According to r2SCAN+SOC, Cd substituting for Mo in TaMoN in P4/nmm (1 in 8) has a substitution energy of 2.95 eV.
According to r2SCAN, a $\mathrm{Ni_{Cu}}$ center in Cu$_{3}$Zn in Pm$\bar{3}$m, #221 (1 in 24) has a lattice constant a of 3.625 Å, a mean distance from the doped site to its 12 nearest neighbours of 2.550 Å and a change in volume per atom of -0.461 %.
According to r2SCAN, Pb substituting for In in ScZrIn in P63/mmc (1 in 12) (remark: doubtful: the cells may differ in a second way, such as a distortion that only some of them made, so their differences needn't come from the stated change) has a mean distance from the doped site to its 11 nearest neighbours of 3.188 Å.
According to r2SCAN, a $\mathrm{C_{Au}}^{×}$ center in KAuC$_{2}$ in P4/mmm, #123 (32-atom cell) has a net spin moment of the cell of 1 μB and a largest spin moment on one atom of 0.161 μB.
At the r2SCAN level, a (11$\bar{2}$0)-oriented K$_{3}$Na$_{3}$Bi$_{2}$ surface in P3m1, #156 (5.6 Å film) shows a surface energy of 0.25 J/m².
According to r2SCAN+rVV10, a $\mathrm{V_{Mg}}^{×}$ center in MgZn$_{3}$Se$_{4}$ in P$\bar{4}$3m, #215 (32-atom cell) (remark: doubtful: the moment doesn't fit the electron count, so bands are partly filled on this k-mesh) has a net spin moment of the cell of 0.886 μB and a largest spin moment on one atom of 0.110 μB.
At the r2SCAN level, a (010)-oriented Sc$_{2}$Te$_{3}$ surface in C2/c, #15 (18.3 Å film) shows a surface energy of 0.34 J/m².
At the PET-OMAD-S (machine-learned potential) level, a (110)-oriented AgInBi surface in F$\bar{4}$3m, #216 (9.6 Å film) shows a surface energy of 0.50 J/m².
At the HSEsol+SOC level, HfPtCuIn in F$\bar{4}$3m, #216 shows a calculated band gap of 0.00 eV.
According to PET-OMat-S (machine-learned potential), YNi$_{2}$Zn$_{4}$ in I4/mmm, #139 has a lowest optical phonon at the zone centre (negative if imaginary) of 91.44 cm⁻¹.
At the HSE06 level, a $\mathrm{V_{S}}^{×}$ center (site 6 of 8) in ZrNb$_{2}$MoS$_{8}$ in P3m1, #156 (36-atom cell) (remark: doubtful: the cells may differ in a second way, such as a distortion that only some of them made, so their differences needn't come from the stated change) shows a density of states within about 0.4 eV of the Fermi level of 0.240 states/eV per atom and a spin polarisation near the Fermi level of -38.15 %.
According to HSE03, the (0001) surface of AmCl3 in P63/m (8.2 Å film) (remark: doubtful) has an electron affinity of 5.51 eV.
At the HSE06 level, a (100)-oriented VGeSb surface in P4/nmm, #129 (9.0 Å film) shows a net magnetic moment of 0.27 μB per atom.
According to PBEsol, a (110) slab of TaRh$_{2}$Al (about 10 Å thick, with In for the outermost Al) has a mean distance to the nearest neighbour of 2.613 Å, a height between the outermost atoms of 9.210 Å and a distance from a replaced site to the nearest atom of the rest of the film of 2.754 Å.
At the LDA level, VTe$_{2}$ in R3m, #160 (remark: doubtful: it includes the strain energy of another functional's geometry) shows a formation energy of -0.28 eV per atom.
At the PBEsol level, a (10$\bar{1}$0)-oriented LaCu$_{3}$Ge$_{2}$ surface in P6$_{3}$/mmc, #194 (10.6 Å film) shows a surface energy of 1.52 J/m².
At the PBEsol level, a $\mathrm{V_{Co}}^{×}$ center in Co$_{4}$PtNi$_{4}$ in I4/mmm, #139 (27-atom cell, from the pure elements) shows a formation energy of 1.94 eV.
At the OFR2 level, HfVCo$_{4}$ in F$\bar{4}$3m, #216 shows a density of states within about 0.4 eV of the Fermi level of 1.325 states/eV per atom, a spin polarisation near the Fermi level of 1.27 % and a largest spin moment on one atom of 1.406 μB.
According to PBEsol, a neutral B interstitial in Ba2CuN2 in I4/mmm (25-atom cell, from the pure elements) has a formation energy of -2.51 eV.
At the HSE12s level, a neutral Rh vacancy in CrFe4Rh in F-43m (24-atom cell) shows a density of states within about 0.4 eV of the Fermi level of 0.396 states/eV per atom, a spin polarisation near the Fermi level of -31.49 %, a net spin moment of the cell of 69.7 μB and a largest spin moment on one atom of 3.879 μB.
At the PBEsol level, a $\mathrm{H_{i}}^{×}$ center in BaSrAl$_{4}$O$_{8}$ in Imm2, #44 (28-atom cell) shows a calculated widest gap near the Fermi level of 3.547 eV and a calculated gap between filled and empty levels of 0.000 eV.
According to AM05, a neutral Hf vacancy (site 4 of 5) in Hf5ZrN4O6 in Cm (32-atom cell) has a net spin moment of the cell of 4 μB and a largest spin moment on one atom of 1.197 μB.
At the r2SCAN level, a $\mathrm{S_{N}}$ center (site 3 of 4) in Ta$_{3}$Nb$_{4}$C$_{3}$N$_{4}$ in P3m1, #156 (8.33% S) shows a density of states within about 0.4 eV of the Fermi level of 0.411 states/eV per atom.
At the HSE06 level, a (10$\bar{1}$0)-oriented YPt$_{2}$Sn surface in P6$_{3}$/mmc, #194 (3.9 Å film) shows a calculated band gap of 0.00 eV.